First-principles data

We ran rVV10 on arsenic-site bismuth in Sb2AsS2 in C2/m, #12 (1 in 6) and found that its D(E) averaged from about 0.4 eV below to about 0.4 eV above EF is 0.047 states/eV per atom. When MoTa2Ti in Immm, #71 is calculated with r2SCAN+rVV10, the D(E) averaged from about 0.4 eV below to about 0.4 eV above EF is 1.092 states/eV per atom. When tellurium-site selenium (site 1 of 3) in a sheet of Ta2Te3 (1 in 18) is calculated with TM, the D(E) averaged from about 0.4 eV below to about 0.4 eV above EF is 0.361 states/eV per atom. When a neutral sulfur monovacancy (site 3 of 6) in W3NbS6Te2 in Cm, #8 (24-atom cell) is calculated with r2SCAN (remark: doubtful: the average over energy may be far from the value at the Fermi level itself, and can even change the other way), the D(E) averaged from about 0.4 eV below to about 0.4 eV above EF is 0.160 states/eV per atom. We ran r2SCAN-L on CoIr2V in P4/mmm, #123 and found that its D(E) averaged from about 0.4 eV below to about 0.4 eV above EF is 0.704 states/eV per atom. When a neutral nickel monovacancy (4-fold site) in Ni3PtZr2Si4 in P-4m2, #115 (40-atom cell) is calculated with r2SCAN, the D(E) averaged from about 0.4 eV below to about 0.4 eV above EF is 0.382 states/eV per atom. When iron-site platinum in D019 GaFe3 in P63/mmc, #194 (16.7% Pt) is calculated with LDA, the D(E) averaged from about 0.4 eV below to about 0.4 eV above EF is 0.898 states/eV per atom, the spin polarisation in the vicinity of the Fermi level is -13.88 %, the total spin magnetic moment of the cell is 10.7 Bohr magnetons and the largest local magnetic moment (spin contribution) is 2.179 Bohr magnetons. We ran HSE03 on Zr4Nb2C3N3 in C2/m and found that its D(E) averaged from about 0.4 eV below to about 0.4 eV above EF is 0.222 states/eV per atom. We ran MGGAC on palladium-site copper in PdNb2 in P4/nmm, #129 (1 in 8) and found that its D(E) averaged from about 0.4 eV below to about 0.4 eV above EF is 0.802 states/eV per atom. We ran PBEsol on Zn4Ag3MgBa2 in P-4m2, #115 and found that its D(E) averaged from about 0.4 eV below to about 0.4 eV above EF is 0.566 states/eV per atom. When palladium-site zinc (site 2 of 3) in Pd4Zr3 in R-3, #148 (1 in 16) is calculated with rev-vdW-DF2, the D(E) averaged from about 0.4 eV below to about 0.4 eV above EF is 0.803 states/eV per atom. We ran r2SCAN on FeMo3B4 in Pm and found that its D(E) averaged from about 0.4 eV below to about 0.4 eV above EF is 0.490 states/eV per atom, its spin polarisation in the vicinity of the Fermi level is 1.00 % and its largest local magnetic moment (spin contribution) is 2.428 Bohr magnetons.